Computed values

formula, space group, theory, remark, maximum zone-center phonon frequency (no LO-TO splitting) [1/cm]
HgZn4Se4Te, No. 44, HSE06, without LO-TO splitting, 224